Calculated properties

Formula  System  Functional  Remark  Result
amorphous-phase InGaZnO4  O atom (bonded to 4 In at 2.10 to 2.39 Å), quenched sample no. 2, free of defects  HSE06 on r2SCAN geometries  such values missed their lab check; a learned potential made the glass  ¹⁷O NMR quadrupolar coupling parameter C_Q -2.37 MHz
amorphous oxide with a metal composition of In:Ga:Zn = 1:3:6  O atom (neighbours Zn at 2.01 Å (which has 3 O), In at 2.07 Å (5 O), In at 2.08 Å (5 O); 3.13 Å from the defect) at an O vacancy holding one H (charge -1; as H on metal; the missing O was bonded to 1 Ga and 3 Zn; nearest metals Ga at 1.7 Å, Zn at 2.0 Å, Zn at 2.7 Å, Zn at 3.1 Å and Zn at 3.2 Å)  LAK on r2SCAN geometries  such values missed their lab check; a learned potential made the glass; it may ionize in a larger cell; metals trap two of the electrons, and in HSE06 such forms are almost never as stable as charge +1  ¹⁷O NMR quadrupolar coupling parameter C_Q 4.86 MHz; electric-field-gradient (EFG) asymmetry η 0.57
amorphous oxide with a metal composition of In:Ga:Zn = 3:2:1  O atom (bonded to 2 In and 1 Ga at 1.84 to 2.28 Å), quenched sample no. 1, free of defects  r2SCAN with semicore states  such values missed their lab check; a learned potential made the glass  ¹⁷O NMR quadrupolar coupling parameter C_Q 5.21 MHz
amorphous oxide with a metal composition of In:Ga:Zn = 2:1:1  O atom (bonded to 3 In and 1 Zn; 3.23 Å from the defect) at an O vacancy (charge +2; the missing O was bonded to 1 In, 2 Ga and 1 Zn; nearest metals Ga at 2.1 Å, Ga at 2.2 Å, In at 2.7 Å, Ga at 3.0 Å and Zn at 3.1 Å)  HSE06 on r2SCAN geometries  such values missed their lab check; a learned potential made the glass; includes a lasting rearrangement of the glass  ¹⁷O NMR quadrupolar coupling parameter C_Q 4.96 MHz
amorphous oxide with a metal composition of In:Ga:Zn = 4:2:3  O atom (bonded to 2 In and 2 Ga; 3.43 Å from the defect) at an O vacancy holding one H (charge +1; as H on metal; the missing O was bonded to 3 In; nearest metals In at 2.1 Å, In at 2.2 Å, In at 2.4 Å, In at 3.1 Å and In at 3.2 Å)  HSE06 on r2SCAN geometries  such values missed their lab check; a learned potential made the glass; the sign means little, as η is near 1  ¹⁷O NMR quadrupolar coupling parameter C_Q -2.21 MHz
amorphous oxide of In and Zn in the atomic ratio 1:5  O atom (bonded to 2 In and 2 Zn; 3.45 Å from the defect) at interstitial H (charge +1; as a hydroxyl; nearest metals Zn at 2.5 Å, Zn at 2.5 Å, Zn at 2.6 Å, Zn at 2.7 Å and Zn at 2.8 Å)  LAK on r2SCAN geometries  such values missed their lab check; a learned potential made the glass; includes a lasting rearrangement of the glass  ¹⁷O NMR quadrupolar coupling parameter C_Q 3.01 MHz
amorphous oxide with a metal composition of In:Ga:Zn = 4:1:1  O atom (bonded to 3 In; to 4 In without the defect; 3.24 Å from the defect) at an O vacancy holding one H (charge -1; as H on metal; the missing O was bonded to 2 In and 1 Ga; nearest metals In at 1.7 Å, In at 1.8 Å, In at 2.1 Å, In at 3.0 Å and In at 3.6 Å)  DFT-r2SCAN  such values missed their lab check; a learned potential made the glass; it may ionize in a larger cell; metals trap two of the electrons, and in HSE06 such forms are almost never as stable as charge +1  ¹⁷O NMR quadrupolar coupling parameter C_Q 4.45 MHz; electric-field-gradient (EFG) asymmetry η 0.21
amorphous oxide with a metal composition of In:Ga:Zn = 1:1:4  O atom (bonded to 2 In and 2 Zn; 3.29 Å from the defect) at an O vacancy holding one H (charge -1; as H on metal; the missing O was bonded to 1 In and 3 Zn; nearest metals Ga at 1.5 Å, In at 1.8 Å, Zn at 2.5 Å, Zn at 2.6 Å and Zn at 3.3 Å)  HSE06 on r2SCAN geometries  such values missed their lab check; a learned potential made the glass; metals trap two of the electrons, and in HSE06 such forms are almost never as stable as charge +1  ¹⁷O NMR quadrupolar coupling parameter C_Q -2.23 MHz